First-principles data

When K2PuF6 [Immm] is calculated with r2SCAN+U, the net magnetic moment μ is 0.44 μB/atom. When Mn₃FeRh₂As₃ [Amm2] is calculated with DFT-r2SCAN, the net magnetic moment μ is 1.03 μB/atom. We ran r2SCAN+rVV10 on GdMnBr [P-3m1] and found that its net magnetic moment μ is 0.00 μB/atom. We ran DFT-r2SCAN on ScCo4P2 [P42/mnm] and found that its net magnetic moment μ is 0.00 μB/atom. When Cu₂In₂O₅ [P2/c] is calculated with r2SCAN+U, the net magnetic moment μ is 0.00 μB/atom. We ran DFT-r2SCAN on Y₄Ga₂O [P2₁/m] and found that its net magnetic moment μ is 0.05 μB/atom. When MnPdTe [F-43m] is calculated with DFT-r2SCAN, the net magnetic moment μ is 0.00 μB/atom. We ran r2SCAN+U on CaGe2VO6 [C2/c] and found that its net magnetic moment μ is 0.00 μB/atom. We ran DFT-r2SCAN on Ti₂NiPt₂CuAl₂ [P-4m2] and found that its net magnetic moment μ is 0.00 μB/atom. We ran r2SCAN+rVV10 on PaZrBr5 [P21/m] and found that its net magnetic moment μ is 0.28 μB/atom. We ran r2SCAN+rVV10 on PuBr3Cl [Imma] and found that its net magnetic moment μ is 0.00 μB/atom. When CePaTi2O8 [I-4] is calculated with DFT-r2SCAN, the net magnetic moment μ is 0.08 μB/atom. When Ti₅S₈ [Cm] is calculated with r2SCAN+rVV10, the net magnetic moment μ is 0.00 μB/atom. When LaFe₃Ga₂ [P6/mmm] is calculated with DFT-r2SCAN, the net magnetic moment μ is 0.00 μB/atom. When ScAgIn [P6₃/mmc] is calculated with DFT-r2SCAN, the net magnetic moment μ is 0.13 μB/atom. When Sc₅Co₄Rh [P4/mmm] is calculated with DFT-r2SCAN, the net magnetic moment μ is 0.00 μB/atom.